Compound, Space group, System, Theory, Remark, Result
wurtzite Al0.83Sc0.17N with O on 12.5% of the anion sites and compensating vacancies on 4.17% of the cation sites, -, "stress-free, one quasi-random Al38Sc8N42O6 cell", PBEsol, -, √(C_33^D/ρ) 9.12 km s⁻¹
a-In–Ga–Zn–O with cation ratio In:Ga:Zn = 1:3:6, -, "Ga atom (neighbours O at 1.78, 1.80 and 1.86 Å; nearest metal Zn at 2.88 Å; 1.83 Å from the defect) at an O vacancy (charge +1; the missing O was bonded to 1 Ga and 3 Zn; nearest metals Ga at 1.8 Å, Zn at 1.9 Å, Zn at 2.1 Å, Zn at 2.6 Å and Ga at 3.1 Å)", r2SCAN, not checked against measurements; a learned potential made the glass; this method's Ga and In couplings were 30 to 70% too small in two measured radicals; the isotropic part lacks core polarization; this form is never the stable one in HSE06, isotropic hyperfine coupling a_iso of gallium-69 578 MHz; ⁶⁹Ga principal HFCC (smallest in magnitude) 534 MHz; ⁶⁹Ga hyperfine tensor eigenvalue of second-largest magnitude 543 MHz; ⁶⁹Ga hyperfine principal value (largest in magnitude) 658 MHz
gaseous CF2=CFCH=CH2, -, "name: 1,1,2-trifluoro-1,3-butadiene", binary-encounter-Bethe (BEB) theory on Hartree-Fock orbitals with an ωB97M-V threshold, -, peak value of the total electron ionisation cross-section Q_ion 10.1 Å²
transition structure for forming SiBr₃ and SiBrCl₃ from SiBr₄ and SiCl₃ by gas-phase abstraction, -, doublet path, ωB97X-D3(BJ), -, absolute value of the imaginary frequency 228 1/cm; Hirshfeld charge of the first reactant fragment -0.02 e; N_α − N_β on the first reactant fragment 0.53
elementary step SiHOC(CH₃)(CHC(CH₃)(O))(ads) → acac(ads) + SiH(ads) on the Ir(211) surface, -, acac: acetylacetonate, optB88-vdW//rev-vdW-DF2, not checked against measurements, "reaction energy E_rxn, non-interacting separate adsorbates -0.43 eV"
"SiHMe3 adsorbed on fluorinated monoclinic HfO2(-111), with 18.3 F per nm²", -, "coverage 0.76 per nm², intact", rev-vdW-DF2//r²SCAN+rVV10, "not checked against measurements; the surface is metastable, as it has a lower form; a bond of the surface opens", adsorption energy (negative if bound) -0.69 eV
SiHI₂* on tetragonal MoSi₂(110) (Mo/Si termination), -, -, optB88-vdW//rev-vdW-DF2, "the same calculation in rev-vdW-DF2 missed its lab check; some starts fell apart, so it may be short-lived", "formation energy E_f with respect to gaseous HI, SiH₄ and H₂ -3.89 eV"
Ru(0001) whose terrace holds 8.9 F atoms per nm², -, "etch step *RuOF2 + *F → RuOF3(g) (the Ru is an adatom, and takes F from the terrace), 1.01 nm² cell", rev-vdW-DF2//r²SCAN+rVV10, not checked against measurements; its electronic state is in doubt, activation energy E_a 0.50 eV; reverse activation barrier relative to the adsorbed products 0.72 eV
clean AlAs(110), -, "band of the rock of CH3 bonded to C (mixed with the C-C stretch of CH3 bonded to C; the 3rd highest in wavenumber of 3 such; 3 modes per cell) at the reacting site after the step AsH2C(CH3)3(g) → AsHC(CH3)3* + H* (at two bonded surface atoms (bare Al and bare As)), 1.4 nm² cell", r²SCAN+rVV10, the product may have lower forms, intensity-weighted average harmonic wavenumber 952 1/cm; harmonic frequency with H replaced by D 738 1/cm
tungstenite (tungsten disulfide), P6₃/mmc, Bi-for-S substitution (Bi_S), DD-RSH-CAM, "spin-orbit coupling matters here, and is left out; this method missed its lab check", (0/−1) thermodynamic transition level above the valence band edge 0.25 eV; (0/−1) thermodynamic transition level below the conduction band edge 1.37 eV
vitreous SrTiO₃, -, "reaction Ti-O + H2O → Ti-OH + H-O of one molecule with one Ti-O bond, at one 1.87 Å bond picked as typical, with the attacked Ti bonded to 4 O, and the leaving O to 2 Ti and 2 Sr at angles of 89°, 91° and 136° to the bond", r²SCAN+rVV10, "a learned potential made the glass; other bonds change too; rough, as the saddle's unstable mode wasn't resolved; leaves out any barrier to the bond's final parting; a higher saddle may lie on the way", ZPE of the transition state minus that of the free gas and the empty glass 0.01 eV
the reaction SiH2N(C(CH3)(NCH(CH3)2))(CH(CH3)2)* → SiHN(C(CH3)(NCH(CH3)2))(CH(CH3)2)* + H* on Co(0001), -, -, r²SCAN+rVV10//rev-vdW-DF2, not checked against measurements; its magnetic state may differ from rev-vdW-DF2's, "reaction energy E_rxn, non-interacting separate adsorbates -0.15 eV"